Simulation summary

formula & symmetry & system & functional & remark & result \\
\hline
α-cristobalite SiO2(101) with 4.9 single silanols per nm² & - & band of the antisymmetric Si-O stretch of O bonded to two Si (one mode per cell) at the reacting site after the step O-H* + SiMe2(NMe2)2 → O-SiMe(NMe2)2* + CH4, 1.6 nm² cell & DFT (PBEsol) & such values missed their lab check in r2SCAN+rVV10; the product may have lower forms & ω$_{harm}$ 1093 cm⁻¹ \\
β-Si3N4(0001) with 6.0 OH and 6.0 NH per nm² & - & band of the bend of NH bonded to two Si (mixed with the torsion of OH bonded to Si; the lower in wavenumber of 2 such; one mode per cell) at the reacting site before the step O-H* + SiMe3(NMe2) → O-SiMe3* + HNMe2, 1.5 nm² cell & rev-vdW-DF2 & such values missed their lab check in r2SCAN+rVV10 & ω$_{harm}$ 818 cm⁻¹ \\
clean Si(001)-(2×1) surface & - & band of the symmetric Ge-H stretch of GeH2 bonded to two Ge (one mode per cell) at the reacting site after the step Ge2H6(g) → Ge2H5* + H* (at neighbouring atoms of two dimers in one row (bare Si and bare Ge)), computational cell 2.4 nm² in area & r2SCAN+rVV10 & the product may have lower forms & ω$_{harm}$ 2120 cm⁻¹; 0→1 transition wavenumber (Morse oscillator estimate) 2042 cm⁻¹; harmonic frequency ω of the deuterated analog (D for H) 1506 cm⁻¹ \\
(2×2)-O/Ru(0001), 0.25 ML in hcp hollow sites & - & band of the C-H stretch of CH3 bonded to Al and Ru (the lower in wavenumber of 2 such; one mode per cell) at the reacting site after the step AlMe3 → AlMe2* + Me*, computational cell 1.0 nm² in area & r2SCAN+rVV10 & such values missed their lab check in r2SCAN+rVV10; the product may have lower forms & ω$_{harm}$ 2876 cm⁻¹; 0→1 transition wavenumber (Morse oscillator estimate) 2745 cm⁻¹; harmonic frequency ω of the deuterated analog (D for H) 2087 cm⁻¹ \\
bare (110)-oriented Mo & - & band of the bend of CH bonded to two C and Co (mixed with the C-C stretch of CH bonded to two C and Co; the highest in wavenumber of 6 such; 2 modes per cell) at the reacting site after the step CoCp(CO)2 → Co(C5H5)(CO)* + CO*, computational cell 1.1 nm² in area & rev-vdW-DF2 & such values missed their lab check in r2SCAN+rVV10; the product may have lower forms & ω$_{harm}$ (intensity-weighted mean) 1394 cm⁻¹ \\
hexagonal lanthanum sesquioxide & P$\bar{3}$m1 & $\mathrm{N_{O}}$–$\mathrm{N_{O}}$ pair, charge +3, at a 4-fold site of O, C2h symmetry, local vibrational mode: the only one, mainly a stretch of N-N & HSE06 at r2SCAN's lattice & its lab check passed, but had no case like this & harmonic vibrational wavenumber 1982 cm⁻¹ \\
amorphous InGaZnO$_{4}$ slab bearing 6.9 OH per square nanometer of surface & - & band of the bend of OH bonded to Ga and In (mixed with the bend of OH bonded to two Zn; the 3rd highest in wavenumber of 4 such; one mode per cell) at the reacting site before the step O-H* + MoO2Cl2 → O-MoO2Cl* + HCl, computational cell 1.2 nm² in area & r2SCAN+rVV10 & such values missed their lab check in r2SCAN+rVV10; one small patch, and a learned potential made the glass & ω$_{harm}$ 800 cm⁻¹; harmonic frequency ω of the deuterated analog (D for H) 589 cm⁻¹ \\